Relaxed structures from a DFT study of the reaction N2H4 → NHNH2* + H* (dissociative adsorption) on bare monoclinic ZrO2(-111)

They can include metastable forms, forms that only their symmetry keeps from distorting, and reference structures, such as a clean host or a free molecule. Many lattices were held, and may come from another functional. Learned potentials proposed many of the starting structures, and made any amorphous part.

A slab (4 H, 2 N, 72 O and 36 Zr atoms), relaxed in r2SCAN+rVV10 with the first 36 atoms held:
114
Lattice="11.9703 0 0 -4.9808 11.1149 0 0 0 25" pbc="T T F"
O 8.003 3.232 6
O 2.352 6.937 6
O -3.298 10.642 6
O 10.682 0.442 6.446
O 5.032 4.147 6.446
O -0.619 7.852 6.446
O 4.436 0.532 6.537
O -1.214 4.237 6.537
O 5.106 7.942 6.537
O 8.232 0.659 6.926
Zr 9.528 2.347 6.899
O 2.582 4.364 6.926
Zr 3.877 6.052 6.899
O -3.069 8.069 6.926
Zr -1.773 9.757 6.899
O 1.8 2.027 7.142
O 8.12 5.732 7.142
O 2.47 9.437 7.142
Zr 3.832 2.599 7.155
Zr -1.819 6.304 7.155
Zr 4.501 10.009 7.155
Zr 6.307 0.128 7.431
Zr 0.589 0.353 7.428
Zr 0.657 3.833 7.431
Zr 6.909 4.058 7.428
Zr 6.976 7.538 7.431
Zr 1.258 7.762 7.428
O 5.876 2.143 7.948
O 0.226 5.848 7.948
O 6.546 9.553 7.948
O -0.562 2.257 8.149
O 5.758 5.962 8.149
O 0.108 9.667 8.149
O 8.593 3.098 8.498
O 2.943 6.803 8.498
O -2.708 10.508 8.498
O 3.774 2.946 9.139
O -1.884 6.663 9.144
O 4.442 10.365 9.136
O 6.692 0.213 9.518
O 1.042 3.924 9.509
O 7.367 7.617 9.517
O 0.232 0.302 9.737
O 6.571 4.013 9.74
O 0.919 7.724 9.739
Zr 5.541 2.063 10.048
Zr -0.117 5.787 10.037
Zr 6.235 9.473 10.062
O 4.257 0.469 10.238
O -1.398 4.178 10.207
O 4.929 7.877 10.206
Zr -0.275 2.294 10.286
Zr 6.05 5.996 10.292
Zr 0.376 9.718 10.335
Zr 8.619 3.614 10.524
Zr 2.975 7.302 10.49
Zr -2.705 10.993 10.519
O 9.742 1.725 10.614
O 4.088 5.428 10.595
O -1.566 9.131 10.58
Zr 8.456 0.136 10.741
Zr 2.794 3.832 10.751
Zr -2.869 7.564 10.804
O 1.772 1.888 11.068
O 8.106 5.601 11.1
O 2.453 9.295 11.085
O 7.296 1.981 11.302
O 1.651 5.697 11.292
O -4.004 9.392 11.316
O 4.581 2.964 11.659
O -1.072 6.667 11.655
O 5.199 10.33 11.65
O -0.25 2.815 12.309
O 6.064 6.477 12.324
O 0.423 10.14 12.391
O 3.257 7.37 12.637
O -2.343 11.048 12.623
O 8.899 3.632 12.668
O 2.47 3.761 12.84
O 8.1 0.035 12.859
O -3.19 7.472 12.915
Zr 2.157 9.189 13.264
Zr 1.424 1.84 13.353
Zr 7.663 2.045 13.384
Zr 7.776 5.55 13.391
Zr 2.063 5.764 13.375
O 0.184 0.184 13.523
Zr 4.53 3.315 13.632
Zr -1.095 6.956 13.627
Zr -3.548 9.531 13.578
Zr 5.177 10.706 13.621
O 6.557 3.855 13.712
O 0.982 7.561 13.82
O 5.74 1.476 13.899
Zr -1.196 3.53 13.91
O 0.146 5.199 13.862
Zr 5.165 7.276 13.913
O 6.407 8.97 13.885
Zr -0.701 10.984 13.983
O -1.472 8.924 14.101
O 9.542 1.649 14.278
O 3.307 1.826 14.332
O 3.916 5.372 14.27
O -2.321 5.422 14.382
O 3.951 9.152 14.362
O 0.33 2.616 14.816
O 6.675 6.388 14.827
O 1.046 10.083 14.967
N -2.527 10.756 15.403
H 0.827 9.341 15.541
H 2.024 0.464 15.821
N -3.267 9.59 15.857
H -2.654 8.93 16.325
H -4.023 9.851 16.482
